Within RPBE on r2SCAN geometries, the Mn_i defect in hexagonal V2AlC in P63/mmc is found to have an atomic magnetic moment of manganese of 1.65 μ_B.

Manganese diffusing by the vacancy mechanism in cubic Mo3Si in Pm-3n (on Mo's site, paired with a vacancy of Mo) was studied in optB86b-vdW on r2SCAN geometries, where its μ(Mn) at the transition state equals 0 μ_B.

Mn migration by the vacancy mechanism in Os in P63/mmc (on Os's site, paired with a vacancy of Os) was studied in RPBE on r2SCAN geometries, where its μ(Mn) at the transition state equals 1.67 μ_B.

The Mn_W defect in cubic W in Pm-3n (the lowest of the inequivalent sites) was studied in optB86b-vdW on r2SCAN geometries, where its atomic magnetic moment of manganese equals 0.95 μ_B.